Task: estimate the RPBE//rev-vdW-DF2 result for decomposition of adsorbed Hf(NH)Cl$_{2}$ to adsorbed HfCl$_{2}$ and adsorbed NH on Hf/N-terminated HfN(100) (remark: this method puts whole depositions too far uphill).
Answer: reaction energy at infinite separation of the adsorbed species 1.22 eV

Task: estimate the RPBE//rev-vdW-DF2 result for the reaction SiI* → I* + Si* on Si/Ti-terminated Ti5Si3(0001) (remark: not checked against measurements; the program warned about an electronic state).
Answer: reaction energy at infinite separation of the adsorbed species -1.20 eV